First-principles data

With r2SCAN+rVV10 with HSE06 band edges, we obtain for the P4/nmm WO3(001)/I-4 Cu2ZnSnS4(100) heterojunction a valence band offset Ev(WO3) − Ev(Cu2ZnSnS4) of -1.65 eV and a conduction band offset Ec(WO3) − Ec(Cu2ZnSnS4) of -1.32 eV.
Calculations on Pm-3m Ni3Ge(110) on Cmc21 Ge2ON2(110) with r2SCAN+rVV10 (remark: this method failed a lab check: work of separation) yield an interfacial work of separation of 2.53 J m⁻².